Simulation summary

*MoF5 → *MoF4 + *F on Mo(110) predosed with hydrogen to 10.7 atoms nm⁻², surface cell area 1.12 nm² / harmonic transition-state theory on rev-vdW-DF2 (remark: this method missed its lab check on clean surfaces' barriers; may be too fast, as any rise to the separated fragments isn't counted) / log10 of the reactive uptake coefficient at 300 °C, excluding site blocking by the layer: 0.0